DFT (r2SCAN) predicts that the titanium nitride Ti<sub>6</sub>N<sub>5</sub> (C2/m) has a bulk elastic modulus of 247 GPa.
DFT (r2SCAN) gives the magnesium zirconium oxide MgZr<sub>2</sub>O<sub>5</sub> (Cmcm) a bulk elastic modulus of 154 GPa.